DFT results

r2SCAN+rVV10 predicts that an m-Hf₀.₅Zr₀.₅O₂ (011) slab in vacuum (P21/c, 8 cation layers) (alternating planes of hafnium and zirconium, uptake of 1 HF per 38 Å² cell on each face) (remark: not checked against measurements; sensitive to the arrangement of H) has an average bond length d_avg in cation layer 7 counted from the side where the vacuum level is higher of 2.132 Å and an average bond length d_avg in cation layer 8 counted from the side where the vacuum level is higher of 2.085 Å.